When BaCaPb [P4/nmm, No. 129] is calculated with DFT-r2SCAN, the total magnetic moment per atom is 0.0 μ_B/atom.